Computed values

crystal; symmetry; case; theory; average volume per atom [A^3/atom]
YAu3P; I4mm, no. 107; -; PBEsol; 19.0
Sr3VPO8; R3m, no. 160; under 5 GPa; PBEsol; 12.6
TiGe; P4/mmm, no. 123; -; OFR2; 15.5
H3SBr; R3m, no. 160; -; rVV10; 15.3
Ti3Mo; Amm2, no. 38; -; r2SCAN; 16.6
OsGa3; P42/mnm, no. 136; under 9 GPa; r2SCAN; 16.8
KLiPtF6; P312, no. 149; -; SevenNet-0 (machine-learned potential); 16.0
Ca2HfZrSbP3; Pm, no. 6; -; PET-MAD-S 1.6 (machine-learned potential); 22.7